Relaxed structures from a DFT study of the gas-phase protolysis MgCp2 + CH3OH → Mg(CH3O)Cp + CpH

They can include metastable forms and fragments. Learned potentials proposed many of the starting structures.

A free molecule (6 C, 8 H, 1 Mg and 1 O atoms, singlet), relaxed in ωB97X-D3(BJ):
16
pbc="F F F"
Mg 0.208 0.113 -0.096
C 2.762 1.545 -1.258
H 2.53 2.127 -2.173
H 3.203 2.254 -0.527
H 3.559 0.823 -1.528
O 1.643 0.912 -0.751
C -1.57 -1.31 -0.439
H -1.757 -1.804 -1.394
C -2.088 -0.048 -0.035
H -2.743 0.595 -0.625
C -1.631 0.213 1.287
H -1.873 1.09 1.889
C -0.829 -0.888 1.7
H -0.348 -1.002 2.673
C -0.791 -1.829 0.633
H -0.277 -2.791 0.644

The reactants' complex (11 C, 14 H, 1 Mg and 1 O atoms, singlet), relaxed in ωB97X-D3(BJ):
27
pbc="F F F"
Mg -0.481 0.037 0.095
C 0.872 1.743 0.895
H 0.598 1.733 1.953
C 2.135 1.406 0.358
H 2.979 1.003 0.922
C 2.125 1.715 -1.026
H 2.97 1.608 -1.712
C 0.85 2.234 -1.356
H 0.529 2.575 -2.343
C 0.062 2.258 -0.18
H -0.922 2.723 -0.074
C -2.753 -0.506 0.118
H -3.444 -0.128 -0.637
C -2.025 -1.724 0.047
H -2.048 -2.434 -0.782
C -1.266 -1.853 1.241
H -0.62 -2.692 1.507
C -1.54 -0.721 2.058
H -1.124 -0.531 3.049
C -2.457 0.109 1.366
H -2.865 1.054 1.728
C 1.468 -1.969 -1.133
H 0.773 -2.771 -0.85
H 1.99 -2.253 -2.059
H 2.202 -1.818 -0.324
O 0.696 -0.785 -1.346
H 1.296 -0.018 -1.514
